Computed values

Compound  Space group  Case  Method  Remark  Formation enthalpy [eV atom⁻¹]
Al₂CF₂  R3̄m  -  RPA@r2SCAN  -  -1.9
C4H10Br2AuN10  P-1  -  rVV10  -  0.0
Lu₆ZnAl₅  Cmmm  -  BEEF-vdW  doubtful: it includes the strain energy of another functional's geometry  -0.4
MgSn5Te6  C2/m  -  HSE06 hybrid DFT  -  -0.4
SnF2O3S2  P3121  -  r2SCAN meta-GGA  doubtful: it includes the strain energy of another functional's geometry  -1.2
NbPdNi₂Si₄  Pm  -  HSE06 hybrid DFT  doubtful: it includes the strain energy of another functional's geometry  -0.5
GeBiGaTe₄  -  free-standing 2D crystal  r2SCAN+rVV10  -  -0.1
Al4PAsSb2  I-42m  -  r2SCAN meta-GGA  -  -0.4